holmium tantalum nitride (HoTa2N4) (Cmcm)
functional: r2SCAN
calculated density: 11.94 g/cm3
E_hull (compound itself excluded from the hull): -90 meV/atom
density of states at the Fermi level: 0.15 per eV per atom

Al8As7P (F-43m)
functional: HSE06
calculated density: 3.54 g/cm3
E_hull (compound itself excluded from the hull): 4 meV/atom

beta'-Mo9O26
functional: r2SCAN+U
calculated density: 4.24 g/cm3
E_hull (compound itself excluded from the hull): -1 meV/atom

C14S4F8 (P21/c)
functional: r2SCAN+D4
calculated density: 2.10 g/cm3
E_hull (compound itself excluded from the hull): 339 meV/atom

Cu2SSe3SiZn (P1)
functional: r2SCAN
calculated density: 5.01 g/cm3
E_hull (compound itself excluded from the hull): 5 meV/atom
cohesive energy per atom: 3.59 eV atom⁻¹

Al2BeN4Si (Pc)
functional: r2SCAN
calculated density: 3.27 g/cm3
E_hull (compound itself excluded from the hull): 19 meV/atom
cohesive energy per atom: 5.85 eV atom⁻¹

chromium silicide (CrSi) (P2_13)
functional: r2SCAN
calculated density: 5.39 g/cm3
E_hull (compound itself excluded from the hull): 70 meV/atom
cohesive energy per atom: 4.25 eV atom⁻¹
density of states at the Fermi level: 0.39 per eV per atom
measured: density 5.38 g/cm³ (B20)

Cu2AlBO4 (I-4)
functional: r2SCAN
calculated density: 5.05 g/cm3
E_hull (compound itself excluded from the hull): 197 meV/atom
cohesive energy per atom: 5.48 eV atom⁻¹

mercury zinc telluride (HgZn2Te3) (Cc)
functional: r2SCAN+rVV10
calculated density: 6.57 g/cm3
E_hull (compound itself excluded from the hull): 4 meV/atom
cohesive energy per atom: 2.34 eV atom⁻¹

As3Ni4S4Se (R3)
functional: r2SCAN
calculated density: 5.90 g/cm3
E_hull (compound itself excluded from the hull): 29 meV/atom
cohesive energy per atom: 3.82 eV atom⁻¹
density of states at the Fermi level: 0.31 per eV per atom

silver zinc gallium sulfide (AgZnGaS3) (Cm)
functional: r2SCAN
calculated density: 4.50 g/cm3
E_hull (compound itself excluded from the hull): 22 meV/atom
cohesive energy per atom: 3.40 eV atom⁻¹

spinel Co2MgO4
functional: r2SCAN
calculated density: 5.19 g/cm3
E_hull (compound itself excluded from the hull): -32 meV/atom
cohesive energy per atom: 5.06 eV atom⁻¹